Simulation summary

compound	case	theory	remark	O-Ga bond length (min) [Å]	length of the longest oxygen–gallium bond [Å]
clean (010) surface of β-Ga2O3	surface O atom (bonded to 4 Ga; 1.6 Å below the adsorbate-free surface's top heavy atom) beside reacted H2 (split into H (on Ga) and H (on O)), adsorption density 0.73 nm⁻²	r2SCAN+rVV10	the surface is metastable, as it has a lower form; other products may be lower	1.91	2.17